HSE06 run on N on O's site in amorphous InGaZnO4 of low density (4.75 g/cm³), at an O site originally bonded to Ga at 1.83 Å, Zn at 2.00 Å, In at 2.06 Å (remark: a learned potential made the glass; not checked against measurements, and a related check on crystals missed; a single hole may be bound too weakly; one site in one model) finished: (+/0) thermodynamic transition level below the conduction band edge = 1.41 eV, (0/-) thermodynamic transition level below the conduction band edge = 0.52 eV, (+/0) thermodynamic transition level above the valence band edge = 1.28 eV, (0/-) thermodynamic transition level above the valence band edge = 2.17 eV